DFT results

Task: estimate the PET-MAD-S 1.6+D3(BJ) (machine-learned potential) result for GaBNP (P3m1, #156).
Answer: K0 164 GPa

Q: What does MACE-MPA-0 (machine-learned potential) give for Li7TaO6 (R3)?
A: The cell volume per atom is 10 A^3/atom.

Q: What does DFT-PBE give for FeCo9 (P-6m2, #187) (pressure: 1.5 GPa)?
A: The DOS near EF (about ±0.2 eV) is 0.946 states/eV per atom, the spin polarisation of the electronic states near the Fermi level is -61.95 % and the largest local magnetic moment (spin contribution) is 2.370 Bohr magnetons.

Task: estimate the DFT (LDA) result for Sr3HfNb2O9 (Cmmm, #65) (pressure: 2 GPa).
Answer: cell volume per atom 13 A^3/atom